Calculated properties

We ran ωB97M-V//r2SCAN+rVV10 on the reaction O-ZnMe* + H2O → O-Zn(OH)* + CH4 (co-reactant's ligand exchange; following O-H* + ZnMe2 → O-ZnMe* + CH4; the grafted Zn is bonded to one O and two OH of the surface) on hydroxylated β-Ga2O3(010), with 5.8 terminal OH and 5.8 bridging OH per nm² (1.37 nm² cell) (remark: not checked against measurements) and found that its adsorption energy of the reactant before it reacts (negative values mean binding) is -0.77 eV, its reaction energy ΔE, separated reactants → separated products is 0.08 eV, its energy change from the separated reactants to the separated products, at the energetically preferred site found is -1.10 eV, its pre-desorption reaction energy, from separated reactants to adsorbed products is -0.22 eV and its desorption energy E_des (gaseous product) is 0.30 eV.
We ran rev-vdW-DF2//r2SCAN+rVV10 on the ligand transfer F* + AlCl2(CH3) → Cl* + AlFCl(CH3), which hands Cl to a top Hf atom (originally bonded to 5 F and 3 O) on fluorinated m-HfO2(-111) with 18.3 F/nm² (1.31 nm² surface cell) (remark: not checked against measurements; the starting site has a lower form; the surface is metastable, as it has a lower form) and found that its ΔE_ads before reaction (negative if bound) is -1.10 eV and its net reaction energy including product desorption, relative to the separated reactants, for the lowest-energy surface form found is 0.15 eV.
When the reaction O-H* + SiH3(NiPr2) → O-SiH3* + HNiPr2 (first ligand exchange) on hydroxylated MgO(111), with 13.1 bridging OH per nm² (0.91 nm² supercell) is calculated with rev-vdW-DF2//r2SCAN+rVV10 (remark: not checked against measurements), the ΔE_ads of the pre-reaction complex (negative when bound) is -0.48 eV, the overall reaction energy ΔE (isolated reactants → isolated products) is -1.12 eV, the pre-desorption reaction energy E_rxn (vs. separated reactants) is -1.54 eV and the desorption energy of the gaseous byproduct is 0.42 eV.
When the ligand transfer F* + SOCl2 → Cl* + SOFCl, which hands Cl to a top Zr atom (originally bonded to 6 F) on β-ZrF4 (-111) surface (1.80 nm² surface cell) is calculated with HSE06-D3(BJ)//r2SCAN+rVV10 (remark: not checked against measurements), the ΔE_ads before reaction (negative if bound) is -0.77 eV, the overall reaction energy, separated reactants to separated products is 0.34 eV, the energy of the adsorbed product state with respect to the separated reactants is 0.79 eV and the net reaction energy including product desorption, relative to the separated reactants, for the lowest-energy surface form found is 0.18 eV.
When the etch step (*O)2SiF2 + HCl(g) → (*O)SiClF2 + *OH (HCl breaking the Si-O back bond; once the site has reacted with 1 HF) on amorphous SiO2 with 1.4 × 10¹⁴ free OH groups/cm² (at the silicon atom that originally has 1.58 and 1.58 Å Si-F bonds and 1.59 and 1.61 Å Si-O bonds, losing the 1.59 Å bond, 1.45 nm² per cell) is calculated with rev-vdW-DF2//r2SCAN+rVV10 (remark: not checked against measurements; one patch of a glass that a learned potential made; one site of one small amorphous model; the surface is metastable, as it has a lower form), the ΔE_ads prior to reaction (< 0 when bound) is -0.36 eV, the energy change on forming the product from the separated reactants is 0.21 eV and the ΔE_rxn (separated reactants → product, best site found) is -0.40 eV.
When the etch step CH2F2(g) → CH2F (on 1 Sb) + F (on 1 Ga) (CH2F2 breaking its C-F bond) on adsorbate-free GaSb(110) (1.58 nm² surface cell) is calculated with HSE06-D3(BJ)//r2SCAN+rVV10 (remark: not checked against measurements), the ΔE_ads prior to reaction (< 0 when bound) is -0.30 eV and the energy change on forming the product from the separated reactants is -0.69 eV.
When the etch step (*N)3SiF + Cl(g) → (*N)2SiClF + *N• (Cl• breaking the Si-N back bond, from the Si side) on amorphous Si3N4 with 4.3 F and 4.3 NH per nm² (at a site with one Si that starts bonded to F at 1.58, N at 1.73, N at 1.77 and N at 1.80 Å, whose 1.80 Å bond breaks, 1.16 nm² cell) is calculated with r2SCAN+rVV10 (remark: not checked against measurements; one patch of a glass that a learned potential made; one site of one small amorphous model; the surface is metastable, as it has a lower form; without the halogen atom's spin-orbit coupling), the ΔE_ads prior to reaction (< 0 when bound) is -0.55 eV.
We ran r2SCAN+rVV10 on the reaction P(SiH3)3(g) + Cl* → P(SiH3)2* + SiH3Cl(g) (exchange with a surface group; the two bonds swap partners) at a surface Ge atom on Ge(111) surface with Cl termination (1.25 nm² surface cell) (remark: not checked against measurements) and found that its adsorption energy of the reactant before it reacts (negative values mean binding) is -0.31 eV, its reaction energy ΔE, separated reactants → separated products is 0.01 eV, its pre-desorption reaction energy, from separated reactants to adsorbed products is -0.21 eV and its desorption energy E_des (gaseous product) is 0.22 eV.